* LuRbTe2 (P63/mmc): DFT-PBEsol calculated smallest direct gap 2.006 eV
* RhPt2Zn3 (P4/mmm): DFT-PBEsol (remark: without LO-TO splitting) highest phonon wavenumber at q = 0 (without LO–TO splitting) 229 cm^-1
* AuHgPd2Sc2 (Amm2): DFT-HSE06 cell volume per atom 18.1 Å3/atom
* GaIn3P3Sb (R3m), uniaxial strain ε = +3% along [1-100]: r2SCAN+SOC cell volume per atom 26.9 Å3/atom
* Ba2IN (P63/mmc), P = 0.5 GPa: DFT-r2SCAN a-axis lattice constant 4.188 Å, unit-cell parameter c 16.63 Å, calculated density 5.464 g/cm³, average nearest-neighbor distance ⟨d_NN⟩ 3.020 Å, mean bond length between the Ba site and its 3 nearest neighbours 2.815 Å
* TiCu2Ga (Fm-3m), on the lattice of TiCu2Al: DFT-r2SCAN bulk resistivity at room temperature 18.8 micro-ohm cm
* Ga2InMn2 (Cmmm): DFT-PBEsol (remark: not the ground state) magnetic moment per atom 1.11 Bohr magnetons per atom
* IrSrTa (P4/nmm): PET-OMAD-S (machine-learned potential) G_Hill 31.98 GPa, polycrystalline Young's modulus (Hill) 82.41 GPa, elastic constant C11 167.5 GPa, elastic constant C12 75.06 GPa, elastic constant C13 39.74 GPa, elastic constant C33 54.48 GPa